DFT results

r2SCAN run on rock salt tantalum carbide (space group Fm-3m), O diffusing interstitially finished: Em (3D) = 0.95 eV